First-principles data

r²SCAN predicts that AgAl<sub>5</sub>Se<sub>8</sub>(001) (space group P-42m, tetragonal) has an ionization potential of 5.3 eV.

r²SCAN gives Hf<sub>4</sub>CuSi<sub>4</sub> (space group C2/m, monoclinic) a ρ<sub>calc</sub> of 10.09 g/cm3, a signed distance to the hull of all other phases (positive above) of 10 meV per atom, a cohesive energy E<sub>c</sub> of 6.12 eV/atom and a Fermi-level density of states of 0.29 per eV per atom.